{"compound": "hydroxylated hexagonal La2O3(0001), with 10.0 OH per nm²", "system": "band of the Hf-O stretch of O bonded to Hf and three La (mixed with the La-O stretch of O bonded to Hf and three La; one mode per cell) at the reacting site before the step O-H* + O-HfCl3* → (O)2HfCl2* + HCl (earlier: HfCl4 binds at O-H and loses Cl as HCl), 1.2 nm² cell", "method": "r2SCAN+rVV10", "remark": "not checked against measurements; one of several forms of this termination", "infrared intensity (per cell, field normal to the surface) [km/mol]": 88}
{"compound": "otherwise H-covered Si(001)-2×1", "system": "band of the rock of SiH3 bonded to Si (mixed with the motion of the slab's own bonds; Si-Cl stretch of Cl bonded to Si; 2 modes per cell) at the reacting site after the step SiH3Cl(g) → SiH3* + Cl* (at the two atoms of one dimer (bare Si and bare Si)), 2.4 nm² cell", "method": "r2SCAN+rVV10", "remark": "not checked against measurements; the product may have lower forms", "infrared intensity (per cell, field normal to the surface) [km/mol]": 10}
{"compound": "hydroxylated α-cristobalite SiO2(101) (single silanols, 4.9 OH/nm²)", "system": "band of the Si-O stretch of OH bonded to Si (mixed with the motion of the slab's own bonds; 3 modes per cell) at the reacting site after the step O-H* + SiMe3(NMe2) → O-SiMe3* + HNMe2, supercell cross-section 1.6 nm²", "method": "PBEsol", "remark": "not checked against measurements; the product may have lower forms; rough, from few k-points", "infrared intensity (per cell, summed over both in-plane directions) [km/mol]": 230}
{"compound": "GaAs(110) with all Ga on-top sites singly occupied by OH and all As on-top sites by H", "system": "band of the Mo-Cl stretch of Cl bonded to Mo (mixed with the skeletal bend at Mo bonded to Cl and three O; one mode per cell) at the reacting site after the step O-H* + MoO2Cl2 → O-MoO2Cl* + HCl, supercell cross-section 1.4 nm²", "method": "PBEsol", "remark": "not checked against measurements; the product may have lower forms; rough, from few k-points", "infrared intensity (per cell, summed over both in-plane directions) [km/mol]": 35}
{"compound": "bare molybdenum (110) substrate", "system": "band of the bend of NH bonded to C and two Mo (mixed with the bend of CH bonded to two C and Mo; the 3rd highest in wavenumber of 3 such; one mode per cell) at the reacting site after the step aniline → NHPh* + H* (aniline dissociates at a bond to H), supercell cross-section 1.1 nm²", "method": "PBEsol", "remark": "not checked against measurements; the product may have lower forms", "infrared intensity (per cell, field normal to the surface) [km/mol]": 1.0}
{"compound": "OH/H-terminated Ge(100)-(2×1) (one of each per dimer, all OH on the same side of the dimer row)", "system": "band of the scissor of CH2 bonded to C and N (mixed with the antisymmetric deformation of CH3 bonded to C; antisymmetric deformation of CH3 bonded to N; 3 modes per cell) at the reacting site after the step O-H* + Hf(NEtMe)4 → O-Hf(NEtMe)3* + HNEtMe, supercell cross-section 1.3 nm²", "method": "PBEsol", "remark": "not checked against measurements; the product may have lower forms", "infrared intensity (per cell, field normal to the surface) [km/mol]": 0.4}
{"compound": "amorphous InGaZnO4 with a surface OH density of 6.9 nm⁻²", "system": "band of the bend of OH bonded to Ga and Hf (the higher in wavenumber of 2 such; one mode per cell) at the reacting site after the step O-HfCl3* + H2O → O-HfCl2(OH)* + HCl (earlier: HfCl4 binds at O-H and loses Cl as HCl), supercell cross-section 1.2 nm²", "method": "PBEsol", "remark": "not checked against measurements; one small patch, and a learned potential made the glass; other bonds also changed, which the equation doesn't show; the product may have lower forms", "infrared intensity (per cell, field normal to the surface) [km/mol]": 26}
{"compound": "β-Si3N4(0001) with 6.0 NH2 and 6.0 NH per nm²", "system": "band of the Si-N stretch of NH2 bonded to Si (mixed with the motion of the slab's own bonds; rock of NH2 bonded to Si; 7 modes per cell) at the reacting site after the step N-MoF5* + N2H4 → N-MoF4(NHNH2)* + HF (earlier: MoF6 binds at N-H and loses F as HF; one surface proton had also moved), 1.5 nm² cell", "method": "rev-vdW-DF2", "remark": "not checked against measurements; the product may have lower forms", "infrared intensity (per cell, field normal to the surface) [km/mol]": 89}
{"compound": "bare aluminum (111) substrate", "system": "band of the C-C stretch of CH2 bonded to C and Ru (mixed with the C-C stretch of CH3 bonded to C; one mode per cell) at the reacting site after the step Ru(dmbd)(CO)3 → Ru(dmbd)(CO)2* + CO* (dmbd = 2,3-dimethylbutadiene), supercell cross-section 1.1 nm²", "method": "r2SCAN+rVV10", "remark": "not checked against measurements; the product may have lower forms", "infrared intensity (per cell, field normal to the surface) [km/mol]": 0.0}
{"compound": "Ru(0001), with a quarter layer of O in hcp hollows (2×2)", "system": "band of the bend of CH bonded to two C and Ru (mixed with the C-C stretch of CH bonded to two C and Ru; the 5th highest in wavenumber of 7 such; 2 modes per cell) at the reacting site after the step RuCp2 → Ru(C5H5)* + C5H5*, supercell cross-section 1.0 nm²", "method": "r2SCAN+rVV10", "remark": "not checked against measurements; the product may have lower forms", "infrared intensity (per cell, field normal to the surface) [km/mol]": 0.1}
{"compound": "OH-functionalized 4H-SiC(0001) with one group per top-layer Si atom", "system": "band of the bend of OH bonded to Mo and Si (the lower in wavenumber of 2 such; one mode per cell) at the reacting site after the step O-H* + MoO2Cl2 → O-MoO2Cl* + HCl, supercell cross-section 1.0 nm²", "method": "rev-vdW-DF2", "remark": "not checked against measurements; an idealized termination; the product may have lower forms", "infrared intensity (per cell, field normal to the surface) [km/mol]": 19}
{"compound": "hydroxylated α-Al2O3(0001) surface with 15.3 bridging OH groups per nm²", "system": "band of the bend of OH bonded to two Al (mixed with the Si-O stretch of O bonded to two Al and Si; the higher in wavenumber of 2 such; 7 modes per cell) at the reacting site before the step O-SiMe3* + ZnEt2 → O-ZnEt* + SiMe3Et (earlier: SiMe3(NMe2) binds at O-H and loses NMe2 as HNMe2), supercell cross-section 1.4 nm²", "method": "rev-vdW-DF2", "remark": "not checked against measurements", "infrared intensity (per cell, field normal to the surface) [km/mol]": 250}
{"compound": "hydroxylated monoclinic HfO2(-111) slab carrying 2.3 bridging and 2.3 terminal OH groups per square nanometer", "system": "band of the rock of CH3 bonded to C (mixed with the twist of CH2 bonded to Al and C; the higher in wavenumber of 2 such; one mode per cell) at the reacting site after the step O-H* + AlEt3 → O-AlEt2* + C2H6, supercell cross-section 1.3 nm²", "method": "rev-vdW-DF2", "remark": "not checked against measurements; the product may have lower forms", "infrared intensity (per cell, field normal to the surface) [km/mol]": 0.6}